Simulation summary

Formula	Space group	System	Functional	Remark	Result
amorphous SiO2 surface with a coverage of 4.1 OH/nm²	-	etch step (*O)Si(OH)3 + H2O(g) → *OH + Si(OH)4(g) (H2O breaking the last Si-O back bond; once the site has reacted with 2 H2O), initial coordination shell of the reacting Si: 4 O at 1.61, 1.61, 1.63 and 1.65 Å, scissile bond 1.63 Å, supercell area 1.45 nm²	r2SCAN+rVV10	not checked against measurements; one patch of a glass that a learned potential made; one site of one small amorphous model; the surface is metastable, as it has a lower form	adsorption energy before reaction (negative if bound) -0.71 eV; reaction energy (from the separated reactants to the separated products) 0.91 eV; reaction energy (from the separated reactants to the separated products, at the best site found) 0.68 eV; reaction energy (from the separated reactants to the adsorbed products, before desorption) -0.51 eV
clean Si(001)-(2×1) with the top three layers replaced by Ge	-	reaction SiH2Cl2(g) → SiH2Cl* + Cl* (dissociative adsorption; the two halves go to facing atoms of two dimer rows) at whichever two nearby dimer atoms give the lowest path (bare Ge and bare Ge), 2.36 nm² surface cell	rev-vdW-DF2//r2SCAN+rVV10	not checked against measurements	adsorption energy before reaction (negative if bound) -0.41 eV; reaction energy (from the separated reactants to the product) -0.90 eV
Ru_3/ML-WSe2 (ML = monolayer)	-	lowest-energy structure found, unreacted with the surface	r2SCAN+rVV10	this method missed its lab check; rests on an intact structure that is metastable against reacting with the surface	energy to detach one atom as an isolated adatom 1.82 eV
zinc-blende GaP	F-43m	Ge on Ga's site	r2SCAN with HSE06 band edges	a further charge may be stable; this method missed its lab check	highest stable charge 1 e; lowest stable charge 0.00 e
CH3CH2CH3 on the (211) surface of iridium	-	-	rev-vdW-DF2	this method missed its lab check	adsorption energy (negative if bound) -0.53 eV; formation energy (against CH4(g) and H2(g)) 0.81 eV
all-amorphous Al2O3-on-InGaZnO4 stack	-	O atom (bonded to 3 Al at 1.80 to 1.98 Å; 4.7 Å from the defect's centre; 1.2 Å into the amorphous Al2O3 from the interface) at an O vacancy (charge +2; 2.0 Å into the amorphous Al2O3 from the interface) in a stack	HSE06 ΔSCF	atoms' shifts narrowly missed their lab check; one small model of the interface; includes a wider rearrangement of the stack; not converged with the cell's size	core-level O 1s binding-energy shift (relative to the same atom without the defect) 1.32 eV
SiMe3(OEt) adsorbed on Co(0001), with a full layer of H in fcc hollows	-	adsorbed as the whole molecule, 1.19 per square nanometre	r2SCAN+rVV10	not checked against measurements	adsorption energy (negative if bound) -0.57 eV
polar o-HfO2 (100) (bulk Pmn2_1, free-standing slab, 8 cation layers)	-	bare slab, Miller indices for a 3.4 × 5.1 × 3.8 Å cell	r2SCAN+rVV10	not checked against measurements	effective coordination number in cation layer 1 (counted from the surface, mean of both faces) 4.9; effective coordination number in cation layer 2 (counted from the surface, mean of both faces) 6.4; effective coordination number in cation layer 3 (counted from the surface, mean of both faces) 6.6; effective coordination number in cation layer 4 (counted from the surface, mean of both faces) 6.7